Pd2Sn (Pnma) | r²SCAN, Reuss's bound at 300 K | Reuss bulk modulus KR at 300 K (r2SCAN) 130.4 GPa
SrSn3S4 (#160) | TASK | calculated TASK band gap indirectness (E_dir − Eg) 0.04 eV
Cu2SiTe2Se (#9) | r²SCAN+rVV10 | D_calc 5.70 g/cm^3 | energy relative to competing phases 65 meV atom⁻¹ | E_coh per atom 3.61 eV per atom
CsTeSe3 (#14), (10-2) surface plane | r²SCAN+rVV10 | surface formation energy 0.2 J m⁻²
AgCr2Te4 (#227), (311) surface plane | r2SCAN | surface formation energy 0.5 J m⁻²
Ba3V2O8 (R-3m) | r²SCAN+rVV10 | formation enthalpy -3.2 eV per atom
Ti3Ir2In3 (P-62m) | Ziman's formula (on r²SCAN's electron-phonon coupling, with PBEsol's spin-orbit correction) | relative temperature coefficient of the electron-phonon resistivity, d(ln ρ)/dT, at 300 K 0.372 % per K
Na2MnCl4 (#55) | r2SCAN | formation enthalpy -1.9 eV per atom
spinel MnFe2O4 (Fd-3m) | r²SCAN+U (remark: without scattering by spins) | BTE-calculated LTC along the a axis at 300 K using r2SCAN+U 17.53 W/mK | lattice thermal conductivity along the b axis at 300 K (BTE, r2SCAN+U) 17.53 W/mK | κph ∥ c (300 K, BTE, r2SCAN with Hubbard U) 17.53 W/mK | lattice thermal conductivity along the most conductive direction at 300 K (BTE, r2SCAN+U) 17.53 W/mK | average lattice thermal conductivity of the isotopically pure crystal at 300 K (BTE, r2SCAN+U) 17.57 W/mK
TiV3Ga2C2 (#156) | r2SCAN | room-temperature resistivity 32 μΩ·cm
NaNbO2 (#194) | r²SCAN+rVV10 | shear modulus μ 116 GPa | modulus of elasticity 282 GPa
ScSiH (#63) | r2SCAN | mean atomic volume 12 Å³ per atom